Computed values

When ordered InTe$_{0.5}$S$_{0.5}$ (Pmn2$_1$) (uniaxial strain ε = +2.4% along [001]) is calculated with PET-OMAD-S (machine-learned potential), the energy relative to the unstrained cell is 3.305 meV/atom and the uniaxial stress, positive in tension is 1.627 GPa. We ran SG4 on ordered Ga$_{0.5}$Al$_{0.5}$As$_{0.5}$Sb$_{0.5}$ (Pmm2) ((001) biaxial strain, ε = -2.4%) and found that its energy relative to the unstrained cell is 9.222 meV/atom and its mean in-plane stress, positive in tension is -2.428 GPa. When Hg2Zn3SSe4 (R3m) (+2.4% biaxial strain in the (11-20) plane) is calculated with vdW-DF-C09, the energy relative to the unstrained cell is 7.664 meV/atom and the mean in-plane stress, positive in tension is 2.176 GPa. We ran SOGGA on Zn$_2$HgSe$_2$Te (Cm) ([100], [010] shear strain component = +2.25%) and found that its energy relative to the unstrained cell is 0.784 meV/atom and its shear stress is 0.456 GPa.